Computed values

r2SCAN+D3(BJ) predicts that tetragonal ordered Ga₀.₈₇₅Al₀.₁₂₅P (P-4m2, no. 115) has an orientationally averaged effective hole mass (harmonic average) of 0.250 m₀.
GGA-PBE gives PbTi2SnO6 (Fm-3m) an orientationally averaged effective hole mass (harmonic average) of 0.377 m₀.
LDA predicts that PbSnI4 (R-3m) has an orientationally averaged effective hole mass (harmonic average) of 0.490 m₀, a polycrystalline shear modulus in the Voigt-Reuss-Hill approximation of 8.71 GPa, an E_VRH of 22.79 GPa, a C11 of 30.98 GPa and a C12 of 13.86 GPa.
GGA-PBE predicts that sinoite (Si₂N₂O) (-3% biaxial strain in the (010) plane) (remark: doubtful) has an orientationally averaged effective hole mass (harmonic average) of 3.606 m₀ and a strain-induced change in total energy of 22.31 meV atom⁻¹.
PBEsol+D3 gives triclinic ordered InSe₀.₂₅S₀.₇₅ (P1, no. 1) an orientationally averaged effective hole mass (harmonic average) of 0.343 m₀.
GGA-PBEsol gives trigonal ScAlP₂ (P3m1, no. 156) an orientationally averaged effective hole mass (harmonic average) of 2.230 m₀.
LDA+U predicts that tetragonal HfWO₅ (I4mm, no. 107) (remark: doubtful) has an orientationally averaged effective hole mass (harmonic average) of 1.575 m₀.
PBEsol+D3(BJ) gives monoclinic GaAl₃P₃As (Cm, no. 8) (-1% biaxial strain in the (001) plane) an orientationally averaged effective hole mass (harmonic average) of 0.272 m₀.
optB86b-vdW gives trigonal In₃AlGa₂P₆ (P31m, no. 157) (+2% biaxial strain in the (0001) plane, other dimensions held) an orientationally averaged effective hole mass (harmonic average) of 0.211 m₀.
PBEsol+U predicts that orthorhombic CdBe₄SSe₄ (Imm2, no. 44) (remark: doubtful) has an orientationally averaged effective hole mass (harmonic average) of 0.469 m₀.
r²SCAN gives tetragonal Ge₂HfSnO₆ (I4mm, no. 107) (at 6 GPa) an orientationally averaged effective hole mass (harmonic average) of 0.973 m₀.
GLLB-SC gives cubic BaSrZr₂O₆ (Fm-3m, no. 225) (remark: doubtful) an orientationally averaged effective hole mass (harmonic average) of 1.505 m₀.
GLLB-SC gives orthorhombic HfTiSi₂O₈ (Pmmm, no. 47) (-1.5% biaxial strain in the (010) plane) an orientationally averaged effective hole mass (harmonic average) of 2.333 m₀.
LDA gives tetragonal Sr₂TiSnO₆ (I4/m, no. 87) (+1.5% uniaxial strain along [001], other dimensions held) (remark: doubtful) an orientationally averaged effective hole mass (harmonic average) of 1.838 m₀.
GGA-PBE predicts that rhombohedral ScLaInAlO₆ (R3, no. 146) (remark: doubtful) has an orientationally averaged effective hole mass (harmonic average) of 2.065 m₀.
MS2 gives rhombohedral Mg₄MnO₅ (R-3m, no. 166) (remark: doubtful) an orientationally averaged effective hole mass (harmonic average) of 4.375 m₀.
optB88-vdW predicts that Sc2GaAlO6 (Cm) (+1.5% uniaxial strain along [100]) (remark: doubtful) has an orientationally averaged effective hole mass (harmonic average) of 2.295 m₀.
GGA-PBEsol predicts that Ruddlesden-Popper Sr2SnO4 (I4/mmm) (+1% biaxial strain in the (001) plane, other dimensions held) has an orientationally averaged effective hole mass (harmonic average) of 1.311 m₀, a strain-induced change in total energy of 2.122 meV atom⁻¹ and a mean biaxial stress (tension positive) of 2.555 GPa.
GGA-PBE predicts that La2NiO4 (Fmmm) (remark: doubtful) has an orientationally averaged effective hole mass (harmonic average) of 0.530 m₀.
GGA-PBE predicts that Cd2WMoO8 (P2) (-2.4% uniaxial strain along [001]) (remark: doubtful) has an orientationally averaged effective hole mass (harmonic average) of 1.150 m₀.
vdW-DF2 predicts that rhombohedral Mg₂PI (R3m, no. 160) has an orientationally averaged effective hole mass (harmonic average) of 0.447 m₀, a polycrystalline shear modulus in the Voigt-Reuss-Hill approximation of 8.71 GPa, an E_VRH of 23.09 GPa, a C11 of 57.08 GPa and a C12 of 23.01 GPa.
GGA-PBEsol gives cubic CaF₂ (+1% biaxial strain in the (001) plane, other dimensions held) an orientationally averaged effective hole mass (harmonic average) of 1.971 m₀.
GGA-PBE gives orthorhombic K₂AgVTe₄ (Fddd, no. 70) (remark: doubtful) an orientationally averaged effective hole mass (harmonic average) of 0.832 m₀.
revPBE+D3(BJ) gives trigonal SrMg₂F₆ (P-3m1, no. 164) an orientationally averaged effective hole mass (harmonic average) of 3.211 m₀.
GLLB-SC gives hexagonal ordered WSe₁.₅Te₀.₅ (P-6m2, no. 187) (P3m1 order with 15% unlike pairs) an orientationally averaged effective hole mass (harmonic average) of 0.574 m₀.
PBE+D3(BJ) predicts that kochkarite (PbBi4Te7) (P-3m1) (+2.4% uniaxial strain along [11-20], other dimensions held) (remark: doubtful: the gap is so narrow that the bands may be inverted) has an orientationally averaged effective hole mass (harmonic average) of 0.089 m₀.
GGA-PBEsol predicts that an ultrathin sheet of GaTe (remark: doubtful) has an orientationally averaged effective hole mass (harmonic average) of 2.166 m₀.
LAK gives tetragonal Y₂ScAlO₆ (P4/mmm, no. 123) (remark: doubtful) an orientationally averaged effective hole mass (harmonic average) of 0.737 m₀.
SCAN predicts that monoclinic Cd₂Sc₂InGaO₈ (C2/m, no. 12) (-1% biaxial strain in the (010) plane) (remark: doubtful) has an orientationally averaged effective hole mass (harmonic average) of 1.510 m₀.
GGA-PBEsol predicts that monoclinic GeSn₂N₄ (Pm, no. 6) (remark: doubtful) has an orientationally averaged effective hole mass (harmonic average) of 1.868 m₀.
rev-vdW-DF2 predicts that orthorhombic ordered PbS₀.₅Se₀.₅ (Amm2, no. 38) has an orientationally averaged effective hole mass (harmonic average) of 0.222 m₀.
GGA-PBEsol predicts that ZnCdGaSc3O8 (R3m) (on the lattice of ZnCdGaAl3O8) has an orientationally averaged effective hole mass (harmonic average) of 0.951 m₀.